Calculated properties

Task: estimate the r2SCAN+rVV10 with HSE06 band edges result for YAlO3(100) [Pnma] on a Ho2O3(110) [Ia-3] substrate, coincidence cell 2 (remark: 4f levels left out).
Answer: valence offset (film less substrate) -0.652 eV and conduction offset (film less substrate) 1.17 eV

Q: What does r2SCAN+rVV10 with HSE06 band edges give for YB2(11-20) [P6/mmm]/AlF3(11-20) [R-3c], coincidence cell 4 (remark: this method failed a lab check: a barrier's change between two metals on one substrate)?
A: The electron barrier is 2.27 eV and the hole barrier is 8.48 eV.

Q: What does r2SCAN with HSE06 band edges give for CoSi2/AlP(001) (remark: this method failed a lab check: a barrier's change between two contacts on one III–V crystal; this method failed a lab check: a barrier's change between two nitrides or other such compounds on Si or Ge)?
A: The electron barrier is 0.930 eV and the hole barrier is 1.33 eV.

Task: estimate the r2SCAN+rVV10 with HSE06 band edges result for Ga2O3(100) [C2/m] on an AgAlTe2(103) [I-42d] substrate.
Answer: valence offset (film less substrate) -2.92 eV and conduction offset (film less substrate) -0.715 eV

Task: estimate the r2SCAN+rVV10 with HSE06 band edges result for Fddd RuGa2(001) on Fm-3m GeTe(111).
Answer: valence offset (film less substrate) 0.329 eV and conduction offset (film less substrate) 0.637 eV

Task: estimate the r2SCAN+rVV10 result for Fd-3m ZnAl2O4(110) on F-43m InP(110).
Answer: work of separation 1.12 J/m², shortest distance across 2.15 Å and interface dipole 0.00126 eV

Task: estimate the r2SCAN+rVV10 with HSE06 band edges result for Ca3PN(100) [Pm-3m] on a BaSnO3(100) [Pm-3m] substrate.
Answer: valence offset (film less substrate) 3.22 eV and conduction offset (film less substrate) 2.25 eV

Q: What does HSE06 hybrid DFT give for ordered Ga0.5Al0.5N (P3m1)?
A: The least vertical distance from the electrons' band to the next, near its edge, in HSE06, up to 5 eV is 2.70 eV.

Q: What does r2SCAN+rVV10 with HSE06 band edges give for CuAlTe2(001) [I-42d] on a Sr4P2O(110) [I4/mmm] substrate?
A: The valence offset (film less substrate) is -0.751 eV and the conduction offset (film less substrate) is -0.546 eV.

Q: What does r2SCAN+rVV10 with HSE06 band edges give for Cmcm CrB(010) on F-43m TiCoSb(100) (remark: this method failed a lab check: a barrier's change between two metals on one substrate)?
A: The electron barrier is 0.746 eV and the hole barrier is 0.654 eV.

Q: What does r2SCAN+rVV10 give for LaRhO3(001) [Pnma] covered by XeF4(10-2) [P21/c]?
A: The work of separation is 2.86 J/m², the shortest distance across is 2.00 Å and the interface dipole is 2.29 eV.

Task: estimate the r2SCAN meta-GGA result for ZrGe2 on GaAs(110).
Answer: interface energy 0.617 J/m²

Task: estimate the r2SCAN+rVV10 result for TiSi2(010) [Fddd] covered by Pt(111) [Fm-3m], coincidence cell 2.
Answer: work of separation 5.01 J/m², shortest distance across 2.30 Å and contact potential 1.24 eV

Q: What does r2SCAN+rVV10 give for In(101)/TiO2-terminated cubic perovskite-structured BaTiO3(001) (remark: this method failed a lab check: a work of adhesion's change between two substrates)?
A: The work of separation is 0.870 J/m² and the work of adhesion (at most twice the metal's surface energy) is 0.866 J/m².

Q: What does HSE06+SOC give for a CdMgS (Cd content 93.75%)/Hg0.375Zn0.125Mg0.5S heterostructure, coherently strained to (001)-oriented Hg0.625Mg0.375S?
A: The electron barrier from the first layer into the second is 0.0970 eV, the hole barrier from the first layer into the second is -0.0648 eV, the calculated first layer's gap is 2.22 eV and the calculated second layer's gap is 2.25 eV.

Task: estimate the r2SCAN+D4 result for AsSe2 (C2).
Answer: density 4.78 g/cm³ and energy above competing phases 15 meV/atom